Calculated properties

Ca3Pt3Ni2PdGe6 [F222] by MACE-MPA-0 (machine-learned potential) → shear modulus (Hill average) 25.86 GPa, Young's modulus (Hill average) 70.60 GPa, highest zone-centre vibration of the computed cell 210.5 cm⁻¹, energy of mixing from CaPtPdGe2 and CaPtNiGe2 in the I-4m2 structure -6.95 meV/atom, Poisson's ratio (Hill average) 0.365, longitudinal speed of sound in a polycrystal 3.846 km/s
ordered Hf0.5Ti1.5CrSi2 [Amm2, #38] by SevenNet-0 (machine-learned potential) → shear modulus (Hill average) 58.19 GPa, Young's modulus (Hill average) 156.3 GPa, highest zone-centre vibration of the computed cell 503.3 cm⁻¹, Poisson's ratio (Hill average) 0.343, longitudinal speed of sound in a polycrystal 6.337 km/s, transverse speed of sound in a polycrystal 3.099 km/s
Ba3SrV2O8 [Amm2] by PET-OMat-S (machine-learned potential) → shear modulus (Hill average) 51.29 GPa, Young's modulus (Hill average) 130.0 GPa, highest zone-centre vibration of the computed cell 759.0 cm⁻¹, energy of mixing from Sr2VO4 and Ba2VO4 in the I4/mmm structure 10.99 meV/atom, Poisson's ratio (Hill average) 0.267, longitudinal speed of sound in a polycrystal 5.356 km/s
AuAg6Zn2 [C2/m] by PET-OMat-S (machine-learned potential) → shear modulus (Hill average) 18.77 GPa, Young's modulus (Hill average) 52.68 GPa, Poisson's ratio (Hill average) 0.403, longitudinal speed of sound in a polycrystal 3.320 km/s, transverse speed of sound in a polycrystal 1.338 km/s, elastic Debye temperature 174.9 K
NSiZr3 [Cmcm, #63] by PET-MAD-S 1.6 (machine-learned potential) → shear modulus (Hill average) 88.54 GPa, Young's modulus (Hill average) 219.5 GPa, Poisson's ratio (Hill average) 0.239, longitudinal speed of sound in a polycrystal 6.408 km/s, transverse speed of sound in a polycrystal 3.750 km/s, elastic Debye temperature 484.8 K
Sc3Ir2Zn [P4/mmm] by PET-OMAD-S (machine-learned potential) → shear modulus (Hill average) 58.22 GPa, Young's modulus (Hill average) 151.0 GPa, elastic constant C11 171.9 GPa, elastic constant C12 112.6 GPa, elastic constant C13 93.66 GPa, elastic constant C33 172.8 GPa
YScZnIn [P42/mmc] by PET-OMat-S (machine-learned potential) → shear modulus (Hill average) 28.19 GPa, Young's modulus (Hill average) 73.61 GPa, elastic constant C11 121.5 GPa, elastic constant C12 10.00 GPa, elastic constant C13 57.31 GPa, elastic constant C33 76.05 GPa
CuEuGa2Zn [I212121, #24] by PET-OMat-S (machine-learned potential) → shear modulus (Hill average) 28.04 GPa, Young's modulus (Hill average) 73.04 GPa, highest zone-centre vibration of the computed cell 227.7 cm⁻¹, energy of mixing from EuCu2Ga2 and EuZn2Ga2 in the P4/nmm structure 2.882 meV/atom, Poisson's ratio (Hill average) 0.302, longitudinal speed of sound in a polycrystal 3.684 km/s
CHgN2 [C2/m, #12] by GGA-PBEsol → shear modulus (Hill average) 11.69 GPa, Young's modulus (Hill average) 33.59 GPa, Poisson's ratio (Hill average) 0.437, longitudinal speed of sound in a polycrystal 3.821 km/s, transverse speed of sound in a polycrystal 1.277 km/s, elastic Debye temperature 179.7 K
FeCo5Ga4 [P4/mmm] by PET-OMat-S (machine-learned potential) → shear modulus (Hill average) 67.70 GPa, Young's modulus (Hill average) 179.6 GPa, elastic constant C11 220.7 GPa, elastic constant C12 149.8 GPa, elastic constant C13 149.1 GPa, elastic constant C33 215.3 GPa
AlFe3InSi3 [P-1, #2] by SevenNet-0 (machine-learned potential) → shear modulus (Hill average) 43.03 GPa, Young's modulus (Hill average) 118.3 GPa, highest zone-centre vibration of the computed cell 455.8 cm⁻¹, energy of mixing from Fe3Al2Si3 and Fe3In2Si3 in the P-1 structure -3.387 meV/atom, Poisson's ratio (Hill average) 0.375, longitudinal speed of sound in a polycrystal 5.868 km/s
AuRhO2 [P63/mmc] by MACE-MPA-0 (machine-learned potential) → shear modulus (Hill average) 45.07 GPa, Young's modulus (Hill average) 122.2 GPa, elastic constant C11 182.5 GPa, elastic constant C12 107.7 GPa, elastic constant C13 102.1 GPa, elastic constant C33 314.5 GPa
ordered HgSe0.5S0.5 [P21/m, #11] by r²SCAN+D3(BJ) → shear modulus (Hill average) 10.22 GPa, Young's modulus (Hill average) 26.75 GPa, Poisson's ratio (Hill average) 0.308
ordered BeSiAs0.5P1.5 [Pm, #6] by GGA-PBEsol → shear modulus (Hill average) 63.67 GPa, Young's modulus (Hill average) 155.0 GPa, highest zone-centre vibration of the computed cell 612.7 cm⁻¹, energy of mixing from BeSiP2 and BeSiAs2 in the Pmn21 structure 5.983 meV/atom, Poisson's ratio (Hill average) 0.217, longitudinal speed of sound in a polycrystal 7.734 km/s
Au2CaIn3Y2Zn [Imm2, #44] by PET-MAD-S 1.6 (machine-learned potential) → shear modulus (Hill average) 26.59 GPa, Young's modulus (Hill average) 70.62 GPa, highest zone-centre vibration of the computed cell 192.7 cm⁻¹, Poisson's ratio (Hill average) 0.328, longitudinal speed of sound in a polycrystal 3.542 km/s, transverse speed of sound in a polycrystal 1.792 km/s
Al2N2Ti3V [P3m1, #156] by PET-MAD-S 1.6 (machine-learned potential) → shear modulus (Hill average) 115.6 GPa, Young's modulus (Hill average) 272.0 GPa, elastic constant C11 263.0 GPa, elastic constant C12 39.16 GPa, elastic constant C13 91.24 GPa, elastic constant C33 307.1 GPa